DFT results

According to r2SCAN+U, NaPb2MoF8 (space group P2/m) has a Mo-site V$_{zz}$ of -4.09 ×10²¹ V/m², a Mo quadrupolar asymmetry parameter η$_Q$ of 0.75, a modulus of the molybdenum nuclear quadrupole coupling e²Qq/h of 2.17 MHz and a highest nuclear quadrupole resonance frequency of molybdenum of 0.600 MHz.
According to DFT-r2SCAN, Ni2PdSi4 (space group R-3m) has a Ni-site V$_{zz}$ of 0.30 ×10²¹ V/m², a Ni quadrupolar asymmetry parameter η$_Q$ of 0.00, a modulus of the nickel nuclear quadrupole coupling e²Qq/h of 1.16 MHz, a highest nuclear quadrupole resonance frequency of nickel of 0.579 MHz, a Pd-site V$_{zz}$ of -12.0 ×10²¹ V/m² and a Pd quadrupolar asymmetry parameter η$_Q$ of 0.00.